Calculated properties

| Formula | Symmetry | Theory | Remark | top zone-centre optical mode [cm⁻¹] |
|---|---|---|---|---|
| AsBa$_{4}$FSe$_{2}$ | P2/m, monoclinic | PET-MAD-S 1.6+D3(BJ) (machine-learned potential) | without LO-TO splitting | 162 |
| BeO$_{2}$Rb$_{2}$ | Ibam, orthorhombic | HSE06 hybrid DFT | without LO-TO splitting | 795 |